Computed values

At the PBEsol level, rhombohedral Cu$_7$W$_6$ (R$\bar{3}$m) shows a bulk modulus of 262 GPa. According to PET-OMat-S (machine-learned potential), tetragonal Fe$_4$Rh (I4/m) has a bulk modulus of 154 GPa. According to MACE-MPA-0 (machine-learned potential), Ca2 Lu1 P3 Pd7 (I-4m2) has a bulk modulus of 102 GPa. According to PET-OMat-S (machine-learned potential), tetragonal Au$_2$InPu$_2$ (P4/mbm) (remark: not the ground state) has a bulk modulus of 68 GPa. According to PBEsol, cubic Br$_6$CsKW (F$\bar{4}$3m) has a bulk modulus of 14 GPa. According to r²SCAN, tetragonal PdPtSb$_2$Yb$_2$ (P$\bar{4}$m2) has a bulk modulus of 89 GPa. According to PBEsol, orthorhombic IrLaLu$_5$Se$_2$ (Amm2) has a bulk modulus of 66 GPa. When unstrained MgY (Pm-3m) is measured, the bulk modulus is 42 GPa (Voigt average from measured stiffnesses). At the PBEsol level, MgY (Pm-3m) (on the lattice of MgLa) shows a bulk modulus of 29 GPa.